Formula	Symmetry	System	Functional	Remark	Result
Si5C	P3m1	at 2 GPa	GGA-PBEsol	without LO-TO splitting	highest optical phonon frequency at Γ 726 1/cm
Na2Ga2S3Se	C2	-	HSE	-	calculated E$_g$ 3.53 eV
AgPO3	C2/m	-	optB88-vdW	-	calculated E$_g$ 0.91 eV
Al3BP3Sb	Amm2	-	HSE	-	calculated direct band gap 1.573 eV